PET-OMat-S (machine-learned potential) run on MoTe2 (molybdenum(IV) telluride), nanosheet finished: enthalpy of formation = -0.28 eV atom⁻¹
HSE run on BaPdAg2 (R-3m, rhombohedral) (remark: doubtful: it includes the strain energy of another functional's geometry) finished: enthalpy of formation = -0.30 eV atom⁻¹
LDA run on AlMgZnSbO6 (R3) (remark: doubtful: it includes the strain energy of another functional's geometry) finished: ΔH_mix relative to AlZn2SbO6 (R3) and AlMg2SbO6 (R3) = 3.538 meV atom⁻¹
r²SCAN run on La2NiCuSi4 (C2, monoclinic) finished: length of lattice vector a = 4.250 Å, lattice parameter b = 16.78 Å, c-axis length = 4.112 Å
HSE run on CaPdAuGa2, (100) film, about 8 Å thick (on the ordered crystal's own axes), with Cd for the outermost Au finished: electronic density of states near the Fermi level (within about 0.2 eV) = 0.422 states/eV per atom
LDA run on Hf4TiZn5 (P4/mmm, tetragonal), (101) facet, 6.3 Å thin film (remark: doubtful: it includes the strain energy of another functional's geometry) finished: surface energy γ = 2.60 J/m^2
MACE-MPA-0 (machine-learned potential) run on ZrCoGe (P4/nmm, tetragonal), (001) facet, 19.2 Å thin film finished: surface energy γ = 1.49 J/m^2
r²SCAN run on YIr3B2 (P6/mmm) finished: single-crystal elastic constant C33 = 361.2 GPa, single-crystal elastic constant C44 = 135.9 GPa, Poisson's ratio (Voigt–Reuss–Hill average) = 0.275, longitudinal sound speed in the polycrystalline material = 5.619 km/s, polycrystalline transverse sound velocity = 3.132 km/s, Debye temperature derived from elastic moduli = 437.5 K
MACE-MPA-0 (machine-learned potential) run on BaThSb2 (R-3m, rhombohedral) finished: single-crystal elastic constant C44 = 37.20 GPa, Poisson's ratio (Voigt–Reuss–Hill average) = 0.250, longitudinal sound speed in the polycrystalline material = 3.512 km/s, polycrystalline transverse sound velocity = 2.027 km/s, Debye temperature derived from elastic moduli = 199.2 K
rVV10 run on Hf3TaNb3C7 (Cm, monoclinic) finished: electronic density of states near the Fermi level (within about 0.4 eV) = 0.286 states/eV per atom
SCAN+rVV10 run on Mo2CoNi (I4/mmm, tetragonal), (100) facet, 7.4 Å thin film (remark: doubtful: it includes the strain energy of another functional's geometry) finished: surface energy γ = 3.11 J/m^2
HSE run on Ta4MoCr (P4/mmm) finished: electronic density of states near the Fermi level (within about 0.4 eV) = 0.847 states/eV per atom
r²SCAN run on Ga2Al6As5Sb3 (Cm, monoclinic), neutral vacant Ga site (next to 2 As and 2 Sb), 32-atom cell, chemical potentials of the pure elements (remark: doubtful) finished: defect formation enthalpy ΔHf = 2.94 eV
MS0 run on Ga2AlAsTe3 (Cm, monoclinic), (010) facet, 8.2 Å thin film finished: calculated smallest valence-to-conduction band gap at the same k-point = 1.484 eV
HSE run on CrAl3 (I4/mmm, tetragonal), Fe-on-Cr substitution, 1 of 8 replaced finished: substitutional energy = 0.36 eV
r²SCAN+D3(BJ) run on Mo3S2Se4 (Cm, monoclinic) finished: hole effective mass (harmonic mean over directions) = 0.840 m₀